Task: estimate the HSE06 result for the point defect Hg_{Ge} in diamond-cubic Ge (lowest-energy configuration for each charge state) (remark: the spin is unsure; a charge isn't stable at this strain).
Answer: transition level above the valence band top at +2% biaxial strain in the (001) plane in the most favourable orientation (0/-1) -0.079 eV